- Hf3N4 in Pbam: r²SCAN formation energy -1.84 eV per atom
- CaLuTiO4F in Pnma: HSE06 calculated minimum direct band gap 5.49 eV, density 5.31 g/cm^3, E<sub>compound</sub> − E<sub>competing</sub> phases 27 meV per atom